DFT results

r²SCAN predicts that Ca4PdN [C2/c] has a states at the Fermi level of 0.40 per eV per atom.
r²SCAN gives kesterite AZTS a hole mass (in the ab plane) of 1.1 m_e and a hole mass (along c) of 0.54 m_e.
r²SCAN+rVV10 predicts that triclinic Mn₉Te₈ [P1] has an electrons per atom (filled shells, Mn 3d) of 5.5, a band centre from the valence band top (filled shells, Mn 3d) of -3.68 eV, an electrons per atom (filled shells, Te 5s) of 1.9, a band centre from the valence band top (filled shells, Te 5s) of -11.89 eV, an electrons per atom (filled shells, Te 5p) of 4.8 and a band centre from the valence band top (filled shells, Te 5p) of -3.45 eV.
r²SCAN predicts that tetragonal Ni₉Zr₂Mg [P4/mmm] has a field gradient Vzz (Mg) of -0.13 ×10²¹ V/m², a field gradient's asymmetry (Mg) of 0.00, a quadrupole coupling size (Mg) of 0.643 MHz, a highest NQR line (Mg) of 0.193 MHz, a field gradient Vzz (Zr) of 0.31 ×10²¹ V/m² and a field gradient's asymmetry (Zr) of 0.00.